{"compound": "fcc Al(0 0 1) slab", "system": "10.1 Å thick layer", "method": "MEAM (force field)", "surface energy γ [J/m²]": 0.85, "observed": "Al (Fm-3m): mean surface energy 1.14 J/m² (at 23-32% of melting temperature, possibly oxidized surface, void annealing)"}
{"compound": "PtNiSi(11-20) slab", "space_group": "P3m1", "system": "7.8 Å thick layer", "method": "r2SCAN+rVV10", "remark": "doubtful: it includes the strain energy of another functional's geometry", "surface energy γ [J/m²]": 2.15}
{"compound": "KHS(1 1 0) slab", "space_group": "P2₁/m", "system": "9.5 Å thick layer", "method": "r²SCAN", "remark": "doubtful: it includes the strain energy of another functional's geometry", "surface energy γ [J/m²]": 0.14}
{"compound": "CoRu(11-20) slab", "space_group": "R-3m", "system": "6.4 Å thick layer", "method": "LDA", "remark": "doubtful: it includes the strain energy of another functional's geometry", "surface energy γ [J/m²]": 3.43}
{"compound": "HfPtGe₂(1 0 0) slab", "space_group": "Pmn2₁", "system": "7.6 Å thick layer", "method": "BLYP", "remark": "doubtful: it includes the strain energy of another functional's geometry", "surface energy γ [J/m²]": 0.80}
{"compound": "Zn5S4Se", "space_group": "Imm2", "system": "(100) surface, 7.7 Å film", "method": "LDA", "remark": "doubtful: it includes the strain energy of another functional's geometry", "surface energy γ [J/m²]": 0.61}
{"compound": "LiCrRu₂(1 1 0) slab", "space_group": "Fm-3m", "system": "6.2 Å thick layer", "method": "LDA", "remark": "doubtful: it includes the strain energy of another functional's geometry", "surface energy γ [J/m²]": 2.54}
{"compound": "ordered PbS₀.₅Se₀.₅(11-20) slab", "space_group": "P3m1", "system": "4.2 Å thick layer", "method": "GGA-PBEsol", "surface energy γ [J/m²]": 0.27}
{"compound": "RuTi(1 1 0) slab", "space_group": "Pm-3m", "system": "12.8 Å thick layer", "method": "SevenNet-0 (machine-learned potential)", "surface energy γ [J/m²]": 1.61}
{"compound": "Mg₂Bi(0 1 0) slab", "space_group": "Amm2", "system": "5.3 Å thick layer", "method": "r²SCAN", "remark": "doubtful: it includes the strain energy of another functional's geometry", "surface energy γ [J/m²]": 0.53}
{"compound": "Ti₂MnCo(1 1 0) slab", "space_group": "P4/mmm", "system": "8.3 Å thick layer", "method": "GGA-PBE", "remark": "doubtful: it includes the strain energy of another functional's geometry", "surface energy γ [J/m²]": 2.48}
{"compound": "E-phase TiNiSi(1 0 0) slab", "system": "12.2 Å thick layer", "method": "r²SCAN", "remark": "doubtful: it includes the strain energy of another functional's geometry", "surface energy γ [J/m²]": 2.85}
{"compound": "orthorhombic MgSiN2", "space_group": "Pna21", "system": "(100) surface, 8.0 Å film", "method": "GGA-PBE", "surface energy γ [J/m²]": 1.82}
{"compound": "InGaAlN₃(0 0 1) slab", "space_group": "P2₁", "system": "9.8 Å thick layer", "method": "GGA-PBEsol", "surface energy γ [J/m²]": 2.02}
{"compound": "CdHgZnTe₃(0 1 0) slab", "space_group": "Imm2", "system": "6.7 Å thick layer", "method": "SevenNet-l3i5 (machine-learned potential)", "surface energy γ [J/m²]": 0.17}
{"compound": "ordered Cd₀.₅Hg₀.₅S₀.₅Se₀.₅(11-20) slab", "space_group": "R3m", "system": "8.5 Å thick layer", "method": "r²SCAN", "surface energy γ [J/m²]": 0.27}
{"compound": "M'-YTaO4", "space_group": "P2/c", "system": "(010) surface, 11.1 Å film", "method": "GGA-PBE", "surface energy γ [J/m²]": 0.58}
{"compound": "AgAl(11-20) slab", "space_group": "P-6m2", "system": "8.8 Å thick layer", "method": "PET-MAD-S 1.6 (machine-learned potential)", "surface energy γ [J/m²]": 1.04}
{"compound": "ordered Zr₀.₅Ti₀.₅O₂(1 0 0) slab", "space_group": "I-4m2", "system": "3.9 Å thick layer", "method": "PBEsol+U", "remark": "doubtful: it includes the strain energy of another functional's geometry", "surface energy γ [J/m²]": 0.72}
{"compound": "zinc-blende InBi(1 1 0) slab", "system": "9.5 Å thick layer", "method": "MACE-MPA-0 (machine-learned potential)", "surface energy γ [J/m²]": 0.26}
{"compound": "Ca2PI", "space_group": "R-3m", "system": "(11-20) surface, 8.6 Å film", "method": "LDA", "remark": "doubtful: it includes the strain energy of another functional's geometry", "surface energy γ [J/m²]": 0.80}
{"compound": "diaspore (HAlO₂)", "space_group": "Pnma", "system": "(0 1 0) surface plane, 4.3 Å thick layer", "method": "GGA-PBE", "remark": "doubtful: it includes the strain energy of another functional's geometry", "surface energy γ [J/m²]": 1.43, "observed": "HAlO2 (boehmite, Cmcm): mean surface energy 0.5 J/m²"}
{"compound": "ordered LiTa₀.₅Nb₀.₅O₃(11-20) slab", "space_group": "R-3", "system": "10.3 Å thick layer", "method": "GGA-PBEsol", "surface energy γ [J/m²]": 1.11}
{"compound": "MnP-type NiSi(1 0 0) slab", "system": "7.7 Å thick layer", "method": "GGA-PBEsol", "surface energy γ [J/m²]": 2.43}